An O atom (bonded to 2 Ga and 1 Zn; 3.64 Å from the defect) at interstitial H (charge +1; as a hydroxyl; nearest metals Zn at 2.4 Å, Ga at 2.4 Å, In at 2.7 Å, Zn at 3.1 Å and In at 3.1 Å) in amorphous In-Ga-Zn oxide (In:Ga:Zn = 1:3:2) was studied in r2SCAN (remark: not checked against measurements; a learned potential made the glass; without the cell's charged background, about 0.2 eV higher per unit of positive charge; with the core hole its sign may differ), where its initial-state O 1s binding-energy shift (relative to its element's mean in the defect-free film) equals -0.01 eV and its initial-state O 1s binding-energy shift (relative to the same atom without the defect) equals 0.07 eV.
A C atom (bonded to 2 H, C and S) of intact adsorbed HexSH on pristine tungsten (110) substrate (adsorption density 0.88 nm⁻²) was studied in r2SCAN on r2SCAN+rVV10 geometries (remark: at best metastable, as a reacted form is lower), where its Bader charge of C (ground state) equals -0.11 e, its Bader charge of C (with the core hole, counting its charge) equals -1.10 e and its adsorbate's gain of Bader electrons with the core hole (which overstates the charge transfer) equals 0.69.
Within r2SCAN+rVV10 + harmonic transition-state theory on rescaled rev-vdW-DF2 geometries and vibrations, B diffusion toward the bulk at the Ru(0001) surface (starting at the energetically preferred surface site and ending at the preferred site in the first 2.15 Å below the surface, 1.7 B atoms/nm²) (remark: not checked against measurements) is found to have a log10 of the rate constant in s⁻¹ (200 °C) of -7.7, a log10 of the rate constant in s⁻¹ (300 °C) of -4.1 and a log10 of the rate constant in s⁻¹ (400 °C) of -1.6.
Within HSE06 (partly with r2SCAN force constants) + T-matrix and Boltzmann transport, a substitutional platinum impurity at the zinc site in ZnInGaO4 (R3m, No. 160) (orientationally averaged, ordered configuration, 1×10²⁰ cm⁻³ defects in the +2 charge state with 2 unpaired electrons each, without scattering by free carriers) (remark: the same calculation in r2SCAN missed its lab check on dopants that give free carriers; the defect's scattering is probably a little low; leaves out scattering by the defect's spin or reorientation; the real, disordered material conducts heat much less well) is found to have a lattice thermal conductivity at 300 K (with only the defect's force-constant change) of 17.8 W/(m K).
the gas-phase reaction e + SiO(OH) → OH⁺ + SiO + 2e was studied in B2GP-PLYP-D3(BJ)//ωB97X-D3(BJ) (remark: not checked against measurements), where its thermochemical threshold energy at 0 K equals 15.53 eV.
Within r2SCAN, a substitutional cadmium impurity at the silicon site in alpha-quartz SiO2 (P3221, No. 154) (total magnetic moment 1 μB for q = -1 and 0 μB for q = -2) (remark: such values missed their lab check) is found to have a relaxation energy (charge -1, from the geometry of charge -2) of 0.67 eV, a Huang Rhys factor (charge -1, from the geometry of charge -2) of 15, an effective phonon energy (charge -1, along the -1/-2 configuration coordinate) of 28 meV, a relaxation energy (charge -2, from the geometry of charge -1) of 0.70 eV, a Huang Rhys factor (charge -2, from the geometry of charge -1) of 15 and an effective phonon energy (charge -2, along the -1/-2 configuration coordinate) of 29 meV.
Within LAK on r2SCAN geometries, an In atom (bonded to 5 O; 2.85 Å from the defect) at interstitial H (charge -1; as a hydroxyl; nearest metals In at 2.4 Å, In at 2.7 Å, In at 2.7 Å, In at 2.7 Å and In at 2.8 Å) in amorphous oxide of In and Zn in the atomic ratio 5:1 (remark: such values missed their lab check, which had only other elements; a learned potential made the glass; it may ionize in a larger cell; metals trap two of the electrons, and in HSE06 such forms are almost never as stable as charge +1) is found to have a quadrupole coupling C_Q of ¹¹⁵In of 164 MHz.
An N atom (bonded to 5 Ti at 2.03 to 2.15 Å; in the electrode's outer plane) in a stack of amorphous Al2O3 between TiN(001) electrodes was studied in r2SCAN (remark: one small model of the interface; the stack has a lower, rebuilt form), where its Bader charge of N (ground state) equals -1.74 e.
Within harmonic transition-state theory on optB88-vdW//rev-vdW-DF2, the dissociation of adsorbed CCHCHCHO into adsorbed CCHCCHO and H on Mo(321) (remark: the same calculation in rev-vdW-DF2 missed its lab check on barriers) is found to have a log10 of the forward rate constant in s⁻¹ (200 °C) of 8.8, a log10 of the forward rate constant in s⁻¹ (300 °C) of 9.6, a log10 of the forward rate constant in s⁻¹ (400 °C) of 10.2 and a log10 of the backward rate constant in s⁻¹ (300 °C, per site at unit coverages) of 4.3.
a free-standing Hf0.5Zr0.5O2 slab (parent phase: monoclinic P21/c, orientation: (011), cation layers: 8) (alternating Hf/Zr layers, 3 substitution(s) of 2 F for one O per 38 Å² cell on each side) was studied in r2SCAN+rVV10 (remark: not checked against measurements), where its mean bond length in cation layer 1 (counted from the face with the higher vacuum level) equals 2.068 Å, its mean bond length in cation layer 2 (counted from the face with the higher vacuum level) equals 2.123 Å, its mean bond length in cation layer 3 (counted from the face with the higher vacuum level) equals 2.137 Å, its mean bond length in cation layer 4 (counted from the face with the higher vacuum level) equals 2.139 Å, its mean bond length in cation layer 5 (counted from the face with the higher vacuum level) equals 2.139 Å and its mean bond length in cation layer 6 (counted from the face with the higher vacuum level) equals 2.138 Å.
Within LC-ωPBE-D3(BJ)/SMD//B3LYP-D4, the Ge-Ge bond oxidation by aqueous Cl2 in wet etching of germanium (modeled as a Ge(GeH3)(OH)2-GeH3 cluster) (single-step oxidation in 1 M etchant, 3 extra water molecules treated explicitly) (remark: this method missed its lab check; ωB97M-V's barriers for Ge and SiGe are far above those from measured etch rates) is found to have a Gibbs energy barrier at 25 °C (largest rise from the reactants or any minimum reached first) of 100.7 kJ/mol and a log10 of the Eyring rate per bond in s⁻¹ (25 °C, 1 mol/L of etchant) of -4.8.
the reaction AlCl3I* → AlCl3* + I* on Al-terminated γ-TiAl(110) was studied in RPBE//rev-vdW-DF2 (remark: this method puts whole depositions too far uphill), where its reaction energy (each species adsorbed separately) equals -0.50 eV.
Within r2SCAN, an As dangling bond with one As, one Ga and one In back-bond near the Al2O3/As-terminated In0.5Ga0.5As(001) interface (1.3 Å into the In0.5Ga0.5As from interface 1, the upper As-terminated (001) face of In0.5Ga0.5As against Al2O3, total charge 0, reaction: As-H → bare As + H in a nearby bond) (remark: one path at one site in one model; the bonds that change differ from those named; not checked against measurements) is found to have a reaction energy (final less initial state) of 0.43 eV.
the reaction WO2Br2(g) + e⁻ → WOBr2(g) + O⁻(g) was studied in CCSD(T)//ωB97X-D3(BJ) (remark: not checked against measurements; some of this molecule's thresholds have a large triples correction; a ground state's spin is unsure), where its thermochemical threshold energy at 0 K equals 5.67 eV.
Within transition-state theory on HSE06-D3(BJ)//r2SCAN+rVV10, the reaction O-H* + ZnCl2 → O-ZnCl* + HCl (first ligand exchange) on hydroxylated (010) surface of β-Ga2O3 with terminal and bridging OH densities of 5.8 and 5.8 nm⁻², respectively (1.37 nm² surface cell) (remark: r2SCAN+rVV10 missed its lab check on barriers; a higher saddle may lie on the way; a lower path may exist; the saddle covers only a later part of the step) is found to have a log10 of the rate constant of crossing the barrier in s⁻¹ (from the start of the path, 100 °C) of -0.9, a log10 of the rate constant of crossing the barrier in s⁻¹ (from the start of the path, 200 °C) of 2.1, a log10 of the rate constant of crossing the barrier in s⁻¹ (from the start of the path, 300 °C) of 4.0 and a log10 of the rate constant of crossing the barrier in s⁻¹ (from the start of the path, 400 °C) of 5.4.
a wurtzite-phase Al0.67Sc0.33N (0001) layer between two grounded Ti-terminated TiN (111) contacts (8 cation planes thick, ordered alloy with zigzag chains of the rarer cation, at +1% biaxial strain, rock-salt TiN strained to fit the film, abrupt single-domain model) was studied in RPBE on r2SCAN+rVV10 geometries (remark: not checked against measurements), where its out-of-plane electric field in the film (negative if it opposes the polarization) equals 5.6 MV/cm.
an Cu atom dissolved interstitially in amorphous HfSiO4 (defect charge +1, E_F at mid-gap, mean over cells (lowest-energy site in each)) was studied in DD-PBE0 on r2SCAN geometries (remark: not checked against measurements; a learned potential made the glass), where its solution energy (against a free Cu atom) equals -3.04 eV.
Within harmonic transition-state theory on rev-vdW-DF2, H–N bond cleavage in adsorbed NH, leaving H* and N*, on θ-CuAl2(001) with Al termination (remark: this method missed its lab check on barriers) is found to have a log10 of the forward rate constant in s⁻¹ (200 °C) of -3.9, a log10 of the forward rate constant in s⁻¹ (300 °C) of -0.9, a log10 of the forward rate constant in s⁻¹ (400 °C) of 1.3 and a log10 of the backward rate constant in s⁻¹ (300 °C, per site at unit coverages) of 3.0.
Within transition-state theory on r2SCAN+rVV10, the reaction O-[C4H11Si]* + MoCl5 → O-MoCl4* + [C4H11Si]Cl at a full inhibitor layer of butylsilane (bound by SiH3(nBu) + H* → SiC4H11* + H2; 2.7 per nm²) on non-crystalline Al2O3 with 7.2 surface OH groups per square nanometer (1.11 nm² supercell, gas pressure 10 Pa) (remark: not checked against measurements; an unconfirmed saddle; one patch of a glass that a learned potential made; the separated products may be too high; the slab has a lower form; with estimated vibrations) is found to have a log10 of the net rate per site in s⁻¹, ignoring competing reactions (250 °C) of 1.4, a log10 of the net rate per site in s⁻¹, ignoring competing reactions (400 °C) of 0.7 and a log10 of the net rate per site in s⁻¹, ignoring competing reactions (550 °C) of 0.3.
bond scission in MoOBr4* yielding MoBr4* + O* on hexagonal MoSi2(10-11) terminated by Si atoms was studied in optB88-vdW//rev-vdW-DF2 (remark: this method puts whole depositions too far uphill; the surface itself rearranges), where its reaction energy (each species adsorbed separately) equals -0.53 eV.
Within transition-state theory on rev-vdW-DF2//r2SCAN+rVV10, H2 adsorbed on amorphous Si3N4 (4.3 NH2 and 4.3 NH per nm²) with MoOF4 chemisorbed at a surface N-H site as N-MoOF3* after loss of HF (1.16 nm² supercell) (remark: not checked against measurements; one patch of a glass that a learned potential made; the slab has a lower form) is found to have a log10 of the rate constant of molecular desorption in s⁻¹ (350 °C) of 13.0 and a log10 of the rate constant of molecular desorption in s⁻¹ (450 °C) of 13.0.
Within r2SCAN+rVV10, lone gallium atom on a free-standing one-layer h-BN membrane with a 21.8° pentagon/heptagon tilt grain boundary of the B-B bonded type (at the top of the penetration barrier) is found to have a height above the sheet's mid-plane of -0.02 Å, a Bader charge of Ga of 1.02 e, a Hirshfeld moment of Ga of 0.14 μB, a net spin moment of 1 μB, a shortest Ga-N distance of 1.80 Å and a shortest Ga-B distance of 1.90 Å.
Within ωB97M-V//ωB97X-D3(BJ), the gas-phase ion-pair formation e⁻ + Ge(OH)(dmamp) → Ge(dmamp)⁺ + OH⁻ + e⁻ (dmamp: 1-dimethylamino-2-methyl-2-propoxo) (remark: not checked against measurements) is found to have a thermochemical threshold energy at 0 K of 7.88 eV.
Within TASK on r2SCAN geometries, heavily doped Ge (Fd-3m) with Bi substituting for 0.463% of the host atoms (2.0×10²⁰ cm⁻³) (periodically repeated neutral dopants, lattice constants fixed at the undoped r2SCAN values, no SOC, L-point conduction band edge) (remark: the same calculation in HSE06 missed its lab check; the band edge that is followed isn't the host's outermost in this method) is found to have a computed change in the band gap on doping (between the host-like band edges) of -0.023 eV.
Within r2SCAN, the asymmetric 33.6° grain boundary (-2 -13 5)/(-3 -3 2) (Σ33) in fcc Ag (remark: not checked against measurements; sensitive to the k-points) is found to have a grain boundary energy of 0.6 J/m².
Within B2GP-PLYP-D3(BJ)//ωB97X-D3(BJ), dissociative ionization of gas-phase CoCl2(NH2) by electron impact to give CoCl(NH2)⁺ + Cl + 2e⁻ (remark: not checked against measurements; an electronic state is unsure; a ground state's spin is unsure) is found to have a thermochemical threshold energy at 0 K of 11.12 eV.
Si on Hf's site next to interstitial O in monoclinic HfO2 (P21/c) (charge +1, spin 1/2, about C1 symmetry, nucleus: O with 1 O at 1.32 Å and 2 Hf at 2.20 to 2.53 Å, 1.32 Å from the atom with the most spin) was studied in HSE06, where its principal ¹⁷O hyperfine value (smallest in size) equals 30.4 MHz, its principal ¹⁷O hyperfine value (middle in size) equals 35.1 MHz, its principal ¹⁷O hyperfine value (largest in size) equals -151 MHz and its core-polarization part of the isotropic ¹⁷O hyperfine coupling equals 49.0 MHz.
La5Pb3P (P63/mcm, No. 193) (geometry optimized at the r²SCAN level) was studied in PBEsol + Boltzmann transport with a constant mean free path (remark: not checked against measurements; its Fermi surface is small, so slight doping could change this greatly), where its transverse orbital magnetoresistance Δρ/ρ (averaged over three axes, with field times mean free path at 100 T nm) equals 7.3 %, its transverse orbital magnetoresistance Δρ/ρ (averaged over three axes, with field times mean free path at 1000 T nm) equals 180 %, its longitudinal orbital magnetoresistance Δρ/ρ (averaged over three axes, with field times mean free path at 100 T nm) equals 2.7 % and its longitudinal orbital magnetoresistance Δρ/ρ (averaged over three axes, with field times mean free path at 1000 T nm) equals 32 %.
Within LAK, F substituting for O in a stack of amorphous SiO2 sandwiched between Mo(110) electrodes, with 1.8 nm⁻² of excess O (N = 8.9×10¹³ cm⁻², a-SiO2 site coordinated to 2 Si, 9.1 Å from the electrode's outermost plane at interface 1) (remark: one site in one model; includes a wider rearrangement of the stack; a lone defect's would differ; not checked against measurements) is found to have a formation energy at the electrode's Fermi level (against F2 molecules and O2 molecules) of 2.06 eV.
Within r2SCAN ΔSCF on r2SCAN+rVV10 geometries, a surface Ti atom (bonded to 5 N, and to O of the adsorbate; 0.1 Å below the adsorbate-free surface's top heavy atom) beside intact adsorbed SiMe3(OEt) on pristine TiN(100) (adsorption density 0.86 nm⁻²) (remark: its lab check passed, but had no case like this; its calibration, in a metal, may not carry over) is found to have a core-level Ti 2p3/2 binding energy (from the Fermi level, calibrated to one measured line) of 454.92 eV.
Within PBE0-D3(BJ), the gas-phase reaction ZnCl(NC4H8) → ZnCl + NC4H8 (NC4H8: pyrrolidino) (remark: not checked against measurements) is found to have a bond dissociation enthalpy at 298 K of 254.9 kJ/mol and a reaction entropy at 298 K and 1 bar of 162 J/(mol K).
Within r2SCAN+rVV10, Zr-doped tetragonal HfO2 (P42/nmc, 50% cation substitution) with dopants sequentially filling adjacent cation planes perpendicular to the a axis of the polar phase (Hf16Zr16O64 supercell, cell shape and volume relaxed to zero stress) is found to have a shortest edge of the pseudocubic cell of 5.064 Å, a middle edge of the pseudocubic cell of 5.064 Å and a longest edge of the pseudocubic cell of 5.188 Å.